First-principles data

Task: estimate the ωB97M-V//ωB97X-D3(BJ) result for the gas-phase dissociation AlF3(thf)⁺ (in loosely held pieces) → AlF2(thf) + F⁺ (thf: tetrahydrofuran) (remark: not checked against measurements).
Answer: energy change on dissociation at 0 K 14.08 eV

Task: estimate the ωB97M-V//ωB97X-D3(BJ) result for gas-phase fragmentation of the ZnCl(NC$_{4}$H$_{8}$)⁻ anion to ZnCl⁻ and neutral NC$_{4}$H$_{8}$ (ligand: pyrrolidino) (remark: not checked against measurements).
Answer: energy change on dissociation at 0 K 1.21 eV

Q: What does ωB97M-V//ωB97X-D3(BJ) give for the gas-phase dissociation SnF4(AsH3)⁺ (in loosely held pieces) → SnF3(AsH3)⁺ + F (remark: not checked against measurements)?
A: The energy change on dissociation at 0 K is 2.63 eV.

Task: estimate the ωB97M-V//ωB97X-D3(BJ) result for the gas-phase dissociation Mo(NtBu)(NMe2)2⁺ → Mo(NMe2)2⁺ + NtBu (remark: not checked against measurements).
Answer: energy change on dissociation at 0 K 4.76 eV

Q: What does ωB97M-V//ωB97X-D3(BJ) give for bond cleavage in gaseous GeF$_{3}$(OH)⁻ yielding GeF$_{2}$(OH)⁻ and a neutral F atom (remark: not checked against measurements)?
A: The energy change on dissociation at 0 K is 3.02 eV.

Task: estimate the ωB97M-V//ωB97X-D3(BJ) result for the gas-phase dissociation Al(SiMe3)Cl⁻ → Al(SiMe3)⁻ + Cl (remark: not checked against measurements).
Answer: energy change on dissociation at 0 K 5.11 eV

Q: What does ωB97M-V//ωB97X-D3(BJ) give for the SbOBr$_{2}$⁺ (rearranged) + Br dissociation channel of gas-phase SbOBr$_{3}$⁺ (remark: not checked against measurements)?
A: The energy change on dissociation at 0 K is 1.06 eV.

Task: estimate the ωB97M-V//ωB97X-D3(BJ) result for the gas-phase dissociation NEt2⁺ (rearranged) → NEt⁺ (rearranged) + C2H5 (parent molecule: diethylaminyl radical) (remark: not checked against measurements).
Answer: energy change on dissociation at 0 K 4.93 eV

Q: What does ωB97M-V//ωB97X-D3(BJ) give for the O⁻ + CrCl$_{2}$ dissociation channel of isolated CrOCl$_{2}$⁻ (remark: not checked against measurements; unsure, as CCSD(T) disagrees)?
A: The energy change on dissociation at 0 K is 5.97 eV.

Task: estimate the ωB97M-V//ωB97X-D3(BJ) result for the Br⁻ + LaBr dissociation channel of isolated LaBr$_{2}$⁻ (remark: not checked against measurements; a ground state's spin is unsure; spin-contaminated).
Answer: energy change on dissociation at 0 K 2.64 eV

Task: estimate the ωB97M-V//ωB97X-D3(BJ) result for the reaction AlH$_{2}$Br⁺(g) → AlH$_{2}$(g) + Br⁺(g) (remark: not checked against measurements).
Answer: energy change on dissociation at 0 K 5.76 eV

Task: estimate the ωB97M-V//ωB97X-D3(BJ) result for removal of a neutral NH$_{3}$ fragment from AuCl(NH$_{3}$)⁺ in vacuum to leave AuCl⁺ (remark: not checked against measurements).
Answer: energy change on dissociation at 0 K 3.09 eV

Q: What does ωB97M-V//ωB97X-D3(BJ) give for the gas-phase dissociation TiCp(OH)2⁺ → Ti(OH)2 + Cp⁺ (remark: not checked against measurements)?
A: The energy change on dissociation at 0 K is 5.46 eV.

Task: estimate the ωB97M-V//ωB97X-D3(BJ) result for the I⁻ + SnOI dissociation channel of isolated SnOI$_{2}$⁻ (remark: not checked against measurements).
Answer: energy change on dissociation at 0 K 1.75 eV

Task: estimate the ωB97M-V//ωB97X-D3(BJ) result for the gas-phase dissociation SnH2(PMe3)⁻ (in loosely held pieces) → SnH(PMe3) + H⁻ (remark: not checked against measurements).
Answer: energy change on dissociation at 0 K 2.25 eV

Q: What does ωB97M-V//ωB97X-D3(BJ) give for the gas-phase dissociation AlCl2(NMe2)⁺ → AlCl2 + NMe2⁺ (remark: not checked against measurements; a ground state's spin is unsure; the ion is taken intact, though it has a lower isomer)?
A: The energy change on dissociation at 0 K is 4.45 eV.

Task: estimate the ωB97M-V//ωB97X-D3(BJ) result for AsBr3⁻(g) → AsBr2(g) + Br⁻(g) (remark: not checked against measurements).
Answer: energy change on dissociation at 0 K 1.22 eV

Task: estimate the ωB97M-V//ωB97X-D3(BJ) result for the Cl⁻ + SbH$_{2}$ dissociation channel of isolated SbH$_{2}$Cl⁻ (remark: not checked against measurements).
Answer: energy change on dissociation at 0 K 0.57 eV

Task: estimate the ωB97M-V//ωB97X-D3(BJ) result for the gas-phase dissociation In(vinyl)3⁻ → In(vinyl)2⁻ + C2H3 (remark: not checked against measurements).
Answer: energy change on dissociation at 0 K 2.06 eV

Q: What does ωB97M-V//ωB97X-D3(BJ) give for the reaction ScBr$_{2}$(NH$_{2}$)⁺(g) → ScBr(NH$_{2}$)(g) + Br⁺(g) (remark: not checked against measurements)?
A: The energy change on dissociation at 0 K is 6.87 eV.

Task: estimate the ωB97M-V//ωB97X-D3(BJ) result for the gas-phase dissociation Et2S2⁺ → CH3CH2SSCH2 + CH3⁺ (parent molecule: diethyl disulfide) (remark: not checked against measurements).
Answer: energy change on dissociation at 0 K 5.48 eV

Q: What does ωB97M-V//ωB97X-D3(BJ) give for the gas-phase dissociation GaF3(py)⁺ (in loosely held pieces) → GaF3 + pyridine⁺ (py: pyridine) (remark: not checked against measurements)?
A: The energy change on dissociation at 0 K is 0.29 eV.

Q: What does ωB97M-V//ωB97X-D3(BJ) give for the gas-phase dissociation TeMe(CF3)⁺ → TeMe + CF3⁺ (remark: not checked against measurements)?
A: The energy change on dissociation at 0 K is 2.56 eV.

Q: What does ωB97M-V//ωB97X-D3(BJ) give for gas-phase fragmentation of the MoF$_{2}$(OH)⁻ anion to MoF$_{2}$⁻ and neutral OH (remark: not checked against measurements; a ground state's spin is unsure)?
A: The energy change on dissociation at 0 K is 4.11 eV.

Task: estimate the ωB97M-V//ωB97X-D3(BJ) result for the gas-phase dissociation RuOI⁻ → RuO + I⁻ (remark: not checked against measurements).
Answer: energy change on dissociation at 0 K 2.19 eV

Task: estimate the ωB97M-V//ωB97X-D3(BJ) result for the gas-phase dissociation Sb(vinyl)Cl2⁻ → Sb(vinyl)Cl⁻ + Cl (remark: not checked against measurements).
Answer: energy change on dissociation at 0 K 3.50 eV

Task: estimate the ωB97M-V//ωB97X-D3(BJ) result for the gas-phase dissociation In(SiMe3)Cl2⁺ → In(SiMe3)Cl + Cl⁺ (remark: not checked against measurements).
Answer: energy change on dissociation at 0 K 8.31 eV

Task: estimate the ωB97M-V//ωB97X-D3(BJ) result for gas-phase fragmentation of the Mn(OH)(CO)$_{3}$⁻ anion to Mn(OH)(CO)$_{2}$⁻ and neutral CO (remark: not checked against measurements; the double hybrid and the other functionals disagree; a ground state's spin is unsure; spin-contaminated).
Answer: energy change on dissociation at 0 K 1.03 eV

Q: What does ωB97M-V//ωB97X-D3(BJ) give for the gas-phase dissociation MoCp(NH2)⁺ → Mo(NH2) + Cp⁺ (remark: not checked against measurements; a structure keeps a stray imaginary mode)?
A: The energy change on dissociation at 0 K is 6.18 eV.

Task: estimate the ωB97M-V//ωB97X-D3(BJ) result for removal of a neutral OH fragment from Zr(OH)$_{3}$⁺ in vacuum to leave Zr(OH)$_{2}$⁺ (remark: not checked against measurements).
Answer: energy change on dissociation at 0 K 5.47 eV

Q: What does ωB97M-V//ωB97X-D3(BJ) give for rearranged V(O)H$_{2}$⁺ → V(O)H + H⁺ (gas phase) (remark: not checked against measurements; unsure, as CCSD(T) disagrees)?
A: The energy change on dissociation at 0 K is 8.47 eV.

Task: estimate the ωB97M-V//ωB97X-D3(BJ) result for gas-phase fragmentation of the W(C$_{6}$H$_{6}$)(CO)$_{2}$⁻ anion to W(CO)$_{2}$⁻ and neutral C$_{6}$H$_{6}$ (remark: not checked against measurements; spin-contaminated).
Answer: energy change on dissociation at 0 K 3.34 eV